| formula | system | theory | remark | pressure coefficient of the transition level's height above the valence band (+1/-3) [meV/GPa] | pressure coefficient of the transition level's depth below the conduction band (+1/-3) [meV/GPa] |
|---|---|---|---|---|---|
| rhombohedral LaAlO3 | N_O–Va_Al center, most stable configuration of each charge state | DD-r²SCAN | rough, as the host's stress is far from linear; the pair may not be bound; not checked against measurements | 9 | -18 |